Calculated properties

PBEsol+SOC predicts that the (112̄0) surface of hexagonal GdGa₂ (space group P6/mmm) (6.3 Å thick layer) has a surface energy σ of 1.40 J/m^2.
HSE06 hybrid DFT gives Li substituting for Sn (Li_Sn) in tetragonal RhSn₂ (space group I4/mcm) (1/16 substitution) (remark: doubtful: it includes the strain energy of another functional's geometry) an energy of substitution of -0.11 eV.
DFT (PBEsol) predicts that W substituting for Mo (W_Mo) (next to 4 Mo, 1 Ta and 3 Ti) in orthorhombic Ti₃TaMo₈ (space group Immm) (1/24 substitution) has an energy of substitution of 0.13 eV.
r2SCAN meta-GGA gives Mn substituting for Li (site 2 of 2) in Li6CoO4 (space group P42/nmc) (8.33% Mn) a total magnetic moment per cell of 10 μ_B and a maximum spin magnetic moment on a single atom of 3.732 μ_B.
DFT (PBEsol) gives the (010) surface of PuNiC2 (space group Amm2) (4.5 Å film) a total magnetic moment per atom of 1.40 μB/atom.
HSE06 hybrid DFT predicts that a neutral Ti vacancy (next to 4 Mo and 10 Ti) in Ti4Mo (space group P-1) (30-atom cell, Ti-rich) (remark: doubtful: it includes the strain energy of another functional's geometry) has a defect formation enthalpy ΔHf of 0.80 eV.
DFT-LDA gives Bi substituting for Se (site 1 of 3) in La3CuSnSe7 (space group P63) (1 in 14) a total magnetic moment per cell of 1 μ_B and a maximum spin magnetic moment on a single atom of 0.537 μ_B.
DFT-LDA gives Ti2Ni3Cu (space group P-3m1) a cell volume per atom of 11.8 Å^3/atom.